First-principles data

compound & case & theory & remark & C_Q(¹¹⁵In) [MHz] \\
\hline
amorphous InGaZnO4 (cooled at 270 K/ps) & In atom (bonded to 5 O at 2.07 to 2.20 Å), defect-free, quenched sample 6 & LAK on r2SCAN geometries & such values missed their lab check, which had only other elements; a learned potential made the glass & 352 \\